Simulation summary

r2SCAN+rVV10 gives Dy4SnTe3 in R-3m a hyperbolic window width ΔE of 0.08 eV, a CIELAB chroma of 3, a lightness index L* of 65, a red–green coordinate a* of -2, a b* of 2 and a plasma energy (minimum over polarisation directions) of 2.93 eV.